Calculated properties

MgCaLi2Br4Cl2 [P1, No. 1], +2% uniaxial strain along [010] | M11 | computed energy gap 10.59 eV
Pd5Co [P-62m, No. 189], +2.25% biaxial strain in the (10-10) plane, other dimensions held | DFT-PBEsol | computed energy gap 0.00 eV